VW4S6Se4 (space group P3m1) was studied in DFT-LDA, where its magnetic moment equals 0.02 μB/atom.

Within DFT (PBEsol), L12 Mn3Ge (-0.8% equibiaxial strain in (111)) is found to have a magnetic moment of 1.24 μB/atom. As measured, unstrained Mn3Ge (D0_22, I4/mmm) has a saturation moment per atom of 0.23 μB (298 K, composition Mn3.4Ge).

Within DFT (r2SCAN), PdRuF6 (space group P312) is found to have a magnetic moment of 0.00 μB/atom.

Within DFT (r2SCAN), NbMnGaC (space group P-6m2) is found to have a magnetic moment of 0.41 μB/atom.